Computed values

Formula, Symmetry, Case, Method, Remark, Result, experiment
Sn2Pt2S5Se3, Pm, "neutral Sn vacancy (next to 5 S and 1 Se), 24-atom cell", r2SCAN+rVV10, -, calculated maximum gap around the Fermi energy 0.377 eV; calculated ε(lowest unoccupied) − ε(highest occupied) 0.046 eV, -
kesterite Cu2ZnSnS4, -, "phosphorus substitutional on sulfur, sublattice concentration 1/16", r2SCAN+SOC, -, calculated maximum gap around the Fermi energy 0.464 eV; calculated ε(lowest unoccupied) − ε(highest occupied) 0.000 eV, -
Mg2Sc3GaO8, Cm, "sulfur substitutional on oxygen (site 5 of 8), sublattice concentration 1/16", DD-r2SCANH, -, calculated maximum gap around the Fermi energy 5.377 eV; calculated ε(lowest unoccupied) − ε(highest occupied) 5.377 eV, -
RbMg4P2As, P4/mmm, -, TPSS, -, calculated maximum gap around the Fermi energy 1.202 eV; calculated ε(lowest unoccupied) − ε(highest occupied) 1.202 eV, -
ordered Cd0.75Hg0.25S0.75Se0.25, Amm2, "arsenic substitutional on selenium, sublattice concentration 1/4", hybrid DFT (HSE06), -, calculated maximum gap around the Fermi energy 0.733 eV, -
ordered GaP0.875As0.125, Fmm2, "silicon substitutional on gallium (site 4 of 4), sublattice concentration 1/24", DFT (r2SCAN), -, calculated maximum gap around the Fermi energy 1.719 eV; calculated ε(lowest unoccupied) − ε(highest occupied) 0.000 eV, -
ordered In0.25Al0.75P0.25As0.75, R3m, -, vdW-DF-cx, -, calculated maximum gap around the Fermi energy 1.379 eV; calculated ε(lowest unoccupied) − ε(highest occupied) 1.379 eV, -
Na2CaSnBr6, R3, -, DFT (r2SCAN), -, calculated maximum gap around the Fermi energy 3.770 eV; calculated ε(lowest unoccupied) − ε(highest occupied) 3.770 eV, -
UCo, I2_13, -, hybrid DFT (HSE06), -, calculated maximum gap around the Fermi energy 0.202 eV; calculated ε(lowest unoccupied) − ε(highest occupied) 0.202 eV, -
HgGa2Se3Te, P1, "Ag substituting for Hg, 1 in 5", r2SCAN+D3(BJ)-ATM, "doubtful: the moment doesn't fit the electron count, so bands are partly filled on this k-mesh", calculated maximum gap around the Fermi energy 1.118 eV; calculated ε(lowest unoccupied) − ε(highest occupied) 0.000 eV, -
Cu2ZnSiSe4, Pmn21, -, GW (G₀W₀@r2SCAN), -, calculated maximum gap around the Fermi energy 1.198 eV; calculated ε(lowest unoccupied) − ε(highest occupied) 1.198 eV, "band gap = 2.2 eV (orthorhombic, wurtzite-derived)"
Tl2CdSnCl6, R3, -, DFT (PBEsol), -, calculated maximum gap around the Fermi energy 2.050 eV; calculated ε(lowest unoccupied) − ε(highest occupied) 2.050 eV, -
stannite Cu2CdSiTe4, -, "silver substitutional on cadmium, sublattice concentration 1/4", hybrid DFT (HSE06), -, calculated maximum gap around the Fermi energy 1.222 eV; calculated ε(lowest unoccupied) − ε(highest occupied) 0.000 eV, -
ordered Mg0.5Zn0.5SiO3, C2/c, "indium substitutional on zinc, sublattice concentration 1/4", hybrid DFT (HSE06), -, calculated maximum gap around the Fermi energy 3.888 eV; calculated ε(lowest unoccupied) − ε(highest occupied) 0.934 eV; total spin magnetic moment of the cell 1 μB; largest single-site spin moment (m_max) 0.250 μB, -
Zr2Pd2InSb, I-42d, -, PBEsol+U, -, calculated maximum gap around the Fermi energy 0.476 eV; calculated ε(lowest unoccupied) − ε(highest occupied) 0.476 eV, -
stannite Cu2ZnGeS4, -, -, RS-DDH, -, calculated maximum gap around the Fermi energy 1.490 eV; calculated ε(lowest unoccupied) − ε(highest occupied) 1.490 eV, "band gap = 2.25 eV (stannite, 300 K, direct)"